DFT results

DFT (r2SCAN) gives Rh3Se4 (space group C2/m) a Rh 4d PDOS at E_F (states/eV/Rh atom) of 0.45 and a Se 4p PDOS at E_F (states/eV/Se atom) of 0.24.
DFT (r2SCAN) predicts that NiSn (space group Pbam) has a Ni 3d PDOS at E_F (states/eV/Ni atom) of 0.36, a Sn 5s PDOS at E_F (states/eV/Sn atom) of 0.050 and a Sn 5p PDOS at E_F (states/eV/Sn atom) of 0.22.
DFT (r2SCAN) predicts that the iridium indium antimonide Ir4InSb12 (space group Im-3) has an Ir 5d PDOS at E_F (states/eV/Ir atom) of 0.29, an In 5s PDOS at E_F (states/eV/In atom) of 0.025, an In 5p PDOS at E_F (states/eV/In atom) of 1.24, a Sb 5s PDOS at E_F (states/eV/Sb atom) of 0.074 and a Sb 5p PDOS at E_F (states/eV/Sb atom) of 0.20.
DFT (r2SCAN) gives the rubidium potassium cadmium fluoride Rb4KCd3F12 (space group Im-3m) a Cd 4d PDOS at E_F (states/eV/Cd atom) of 0.44 and a F 2p PDOS at E_F (states/eV/F atom) of 0.36.
DFT (r2SCAN) predicts that SrCaLa2Rh intermetallic (space group P4/mmm) has a Sr 4d PDOS at E_F (states/eV/Sr atom) of 0.70, a Ca 3d PDOS at E_F (states/eV/Ca atom) of 0.34, a La 5d PDOS at E_F (states/eV/La atom) of 0.91, a La 4f PDOS at E_F (states/eV/La atom) of 0.078 and a Rh 4d PDOS at E_F (states/eV/Rh atom) of 0.15.
DFT (r2SCAN) gives Ca2Ag5Zn5 intermetallic (space group Pmmm) a Ca 3d PDOS at E_F (states/eV/Ca atom) of 0.58, an Ag 4d PDOS at E_F (states/eV/Ag atom) of 0.042 and a Zn 3d PDOS at E_F (states/eV/Zn atom) of 0.007.
DFT (r2SCAN) gives Ca2PdAl3 intermetallic (space group R-3m) a Ca 3d PDOS at E_F (states/eV/Ca atom) of 0.43, a Pd 4d PDOS at E_F (states/eV/Pd atom) of 0.20 and an Al 3p PDOS at E_F (states/eV/Al atom) of 0.44.
DFT (r2SCAN) gives Sr2PdIn3 intermetallic (space group Cm) a Sr 4d PDOS at E_F (states/eV/Sr atom) of 0.29, a Pd 4d PDOS at E_F (states/eV/Pd atom) of 0.13, an In 5s PDOS at E_F (states/eV/In atom) of 0.039 and an In 5p PDOS at E_F (states/eV/In atom) of 0.30.
DFT (r2SCAN) predicts that HfRh6In5 intermetallic (space group Cmmm) has a Hf 5d PDOS at E_F (states/eV/Hf atom) of 0.25, a Rh 4d PDOS at E_F (states/eV/Rh atom) of 0.34, an In 5s PDOS at E_F (states/eV/In atom) of 0.025 and an In 5p PDOS at E_F (states/eV/In atom) of 0.17.
DFT (r2SCAN) predicts that Ti4PdCu intermetallic (space group Cmmm) has a Ti 3d PDOS at E_F (states/eV/Ti atom) of 0.61, a Pd 4d PDOS at E_F (states/eV/Pd atom) of 0.34 and a Cu 3d PDOS at E_F (states/eV/Cu atom) of 0.069.
r2SCAN+rVV10 gives the platinum bismuth telluride Pt3Bi4Te2 (space group P31m) a Pt 5d PDOS at E_F (states/eV/Pt atom) of 0.16, a Bi 6s PDOS at E_F (states/eV/Bi atom) of 0.026, a Bi 6p PDOS at E_F (states/eV/Bi atom) of 0.44, a Te 5s PDOS at E_F (states/eV/Te atom) of 0.016 and a Te 5p PDOS at E_F (states/eV/Te atom) of 0.42.
DFT (r2SCAN) predicts that La2Rh2Cu intermetallic (space group C2/c) has a La 5d PDOS at E_F (states/eV/La atom) of 0.69, a La 4f PDOS at E_F (states/eV/La atom) of 0.059, a Rh 4d PDOS at E_F (states/eV/Rh atom) of 0.30 and a Cu 3d PDOS at E_F (states/eV/Cu atom) of 0.13.